DFT results

r2SCAN+rVV10 predicts that the reaction CCTBA → CO* + C11H10Co2O5* (dissociative adsorption) on Rh(111) surface, no adsorbates or surface termination groups (0.99 nm² surface cell) (remark: r2SCAN+rVV10's magnetism here may be an artefact) has a Co-C distance at the transition state (a bond that the reaction breaks) of 2.24 Å and a lower bound on the transition state's imaginary frequency of 134 cm-1.